Simulation summary

compound  case  functional  remark  result
gaseous La(NH2)(NMe2)2  name: amidobis(dimethylamido)lanthanum  binary-encounter-Bethe (BEB) theory on G0W0 levels//ωB97X-D3(BJ)  not checked against measurements  electron-impact total ionization cross section (TICS) at 8 eV 0.178 Å²; electron-impact total ionization cross section (TICS) at 10 eV 1.40 Å²; electron-impact total ionization cross section (TICS) at 12 eV 3.13 Å²; electron-impact total ionization cross section (TICS) at 15 eV 6.12 Å²; electron-impact total ionization cross section (TICS) at 20 eV 12.1 Å²; electron-impact total ionization cross section (TICS) at 30 eV 20.1 Å²
gaseous Hf(NMe2)3(OMe)  name: tris(dimethylamido)(methoxo)hafnium  binary-encounter-Bethe (BEB) theory on Hartree-Fock orbitals with an ωB97M-V threshold  not checked against measurements  electron-impact total ionization cross section (TICS) at 8 eV 0.0953 Å²; electron-impact total ionization cross section (TICS) at 10 eV 1.09 Å²; electron-impact total ionization cross section (TICS) at 12 eV 2.23 Å²; electron-impact total ionization cross section (TICS) at 15 eV 4.89 Å²